Calculated properties

Q: What does r²SCAN+D3(BJ)-ATM give for the V₅Mo₄(110) surface (I4/mmm) (thickness t = 12.9 Å)?
A: The surface energy per unit area is 3.14 J m⁻².

Q: What does MACE-MPA-0 (machine-learned potential) give for the Ta₇Fe₆(101̄1) surface (R3̄m) (thickness t = 12.5 Å)?
A: The surface energy per unit area is 2.73 J m⁻².

Task: estimate the PET-OMat-S (machine-learned potential) result for the (10-10) surface of Cs3Rb2AuBi2 (R-3m) (9.1 Å film).
Answer: surface energy per unit area 0.19 J m⁻²

Q: What does DFT (LDA) give for the (10-10) surface of LaC8 (P6/mmm) (8.6 Å film) (remark: doubtful: it includes the strain energy of another functional's geometry)?
A: The surface energy per unit area is 2.88 J m⁻².

Task: estimate the vdW-DF2 result for the Cd₃Hg₂S₄Te(100) surface (Imm2) (thickness t = 8.5 Å) (remark: doubtful: it includes the strain energy of another functional's geometry).
Answer: surface energy per unit area 0.32 J m⁻²

Task: estimate the r²SCAN-L result for the (110) surface of InGa2Sb3 (C2221) (12.0 Å film) (remark: doubtful: it includes the strain energy of another functional's geometry).
Answer: surface energy per unit area 0.30 J m⁻²

Task: estimate the DFT-PBEsol result for the CaNi₂Ga₂(100) surface (I4/mmm) (thickness t = 8.1 Å).
Answer: surface energy per unit area 1.25 J m⁻²

Task: estimate the DFT-HSE06 result for the (0001) surface of Ta5Mo2 (R-3m) (6.5 Å film) (remark: doubtful: it includes the strain energy of another functional's geometry).
Answer: surface energy per unit area 3.72 J m⁻²

Task: estimate the DFT-HSE06 result for the ZrCu₂Zn(110) surface (Fm3̄m) (thickness t = 4.3 Å) (remark: doubtful: it includes the strain energy of another functional's geometry).
Answer: surface energy per unit area 1.54 J m⁻²

Q: What does MEAM (force field) give for the Co₃Ni(112̄0) surface (R3̄m) (thickness t = 7.3 Å)?
A: The surface energy per unit area is 2.04 J m⁻².

Q: What does PET-OMAD-S (machine-learned potential) give for the Ca₄IrCu(001) surface (C2/c) (thickness t = 5.3 Å)?
A: The surface energy per unit area is 0.35 J m⁻².

Task: estimate the PET-OMat-S+D3(BJ) (machine-learned potential) result for the InAl₄As₃Sb₂(010) surface (Cm) (thickness t = 4.2 Å).
Answer: surface energy per unit area 0.67 J m⁻²

Task: estimate the DFT-r2SCAN result for the CaMgP(100) surface (I4/mmm) (thickness t = 6.1 Å).
Answer: surface energy per unit area 1.07 J m⁻²

Task: estimate the MEAM (force field) result for the CrCo₃(100) surface (I4/mmm) (thickness t = 3.5 Å).
Answer: surface energy per unit area 1.87 J m⁻²

Q: What does DFT-PBEsol give for the (010) surface of CoCrP2 (P21/m) (10.7 Å film)?
A: The surface energy per unit area is 2.28 J m⁻².

Q: What does mBEEF give for the Nb₂Pd(100) surface (Fmmm) (thickness t = 3.6 Å) (remark: doubtful: it includes the strain energy of another functional's geometry)?
A: The surface energy per unit area is 2.29 J m⁻².

Task: estimate the HISS result for the (001) surface of TaCo2B4 (Immm) (12.4 Å film) (remark: doubtful: it includes the strain energy of another functional's geometry).
Answer: surface energy per unit area 3.25 J m⁻²

Q: What does MS-PBEl give for the Ba₂SiO₂S₂(010) surface (P2₁/m) (thickness t = 6.1 Å) (remark: doubtful: it includes the strain energy of another functional's geometry)?
A: The surface energy per unit area is 0.33 J m⁻².

Q: What does MACE-MPA-0 (machine-learned potential) give for the (001) surface of YCo4Sn6 (I-42m) (4.6 Å film)?
A: The surface energy per unit area is 1.07 J m⁻².

Q: What does DFT (LDA) give for the Zr₂RuZn(110) surface (P4/mmm) (thickness t = 11.5 Å) (remark: doubtful: it includes the strain energy of another functional's geometry)?
A: The surface energy per unit area is 1.91 J m⁻².

Task: estimate the DFT-HSE06 result for the MgGaNO(100) surface (Pca2₁) (thickness t = 14.0 Å).
Answer: surface energy per unit area 1.61 J m⁻²

Task: estimate the PET-OMat-S (machine-learned potential) result for the Ba₂Pt₂Al(101̄0) surface (R3̄m) (thickness t = 3.8 Å) (remark: doubtful: the cells may differ in a second way, such as a distortion that only some of them made, so their differences needn't come from the stated change).
Answer: surface energy per unit area 0.44 J m⁻²

Task: estimate the SevenNet-l3i5 (machine-learned potential) result for the SrTiO₃(100) surface (P2₁/m) (thickness t = 5.4 Å).
Answer: surface energy per unit area 0.70 J m⁻²

Q: What does PET-OMat-S (machine-learned potential) give for the Mn₂FeAs(110) surface (F4̄3m) (thickness t = 10.0 Å)?
A: The surface energy per unit area is 1.41 J m⁻².

Q: What does PET-OMat-S (machine-learned potential) give for the La₂Fe₃(101̄0) surface (P3̄m1) (thickness t = 3.5 Å)?
A: The surface energy per unit area is 1.26 J m⁻².

Q: What does WC give for the PtPdNi₂(112̄0) surface (R3̄m) (thickness t = 8.0 Å) (remark: doubtful: it includes the strain energy of another functional's geometry)?
A: The surface energy per unit area is 2.39 J m⁻².

Task: estimate the DFT-r2SCAN result for the CaMg₂P₂O₈(101̄1) surface (P3̄) (thickness t = 11.5 Å).
Answer: surface energy per unit area 0.61 J m⁻²

Q: What does DFT (LDA) give for the YbPb(110) surface (P4/mmm) (thickness t = 12.5 Å) (remark: doubtful: it includes the strain energy of another functional's geometry)?
A: The surface energy per unit area is 0.75 J m⁻².

Task: estimate the DFT-PBEsol result for the U₂SbN₂(112̄0) surface (P3̄m1) (thickness t = 7.6 Å).
Answer: surface energy per unit area 1.39 J m⁻²

Q: What does r²SCAN+rVV10+SOC give for the (110) surface of TiNb4Mo5 (P4/mmm) (9.0 Å film) (remark: doubtful: it includes the strain energy of another functional's geometry)?
A: The surface energy per unit area is 2.89 J m⁻².

Q: What does PET-OMat-S (machine-learned potential) give for the (001) surface of SrPdIn (Pnma) (4.2 Å film)?
A: The surface energy per unit area is 0.62 J m⁻².

Q: What does DFT-r2SCAN give for the Hg₄ZnSe₂Te₃(112̄0) surface (R3m) (thickness t = 8.9 Å)?
A: The surface energy per unit area is 0.09 J m⁻².